a learned potential, on a structure that the potential relaxed and DFT didn't run on Ir₃Fe₂Mn₃B (space group P6̄2m, hexagonal) finished: V_MLIP (MLIP-relaxed geometry, not DFT-relaxed) = 12.24 A^3/atom, energy of formation ΔEf from a machine-learned interatomic potential at the geometry optimized with that potential rather than DFT = -0.169 eV per atom, ML-potential decomposition energy (negative if stable, structure relaxed by the potential and not by DFT) = 105 meV/atom
PBE run on Cu₂CaO₂ (space group I4₁/amd, tetragonal) finished: mass per unit volume = 4.86 g/cm3, E_compound − E_competing phases = 38 meV/atom, cohesive energy (E_coh) = 4.42 eV per atom